Simulation summary

amorphous In-Ga-Zn oxide (In:Ga:Zn = 1:4:1), In atom (bonded to 6 O; 2.82 Å from the defect) at interstitial H (charge +1; as a hydroxyl; nearest metals Ga at 2.3 Å, In at 2.8 Å, Ga at 3.0 Å, Zn at 3.1 Å and Ga at 3.2 Å) by LAK on r2SCAN geometries (remark: such values missed their lab check, which had only other elements; a learned potential made the glass; includes a lasting rearrangement of the glass) → ¹¹⁵In quadrupolar coupling constant C_Q 279 MHz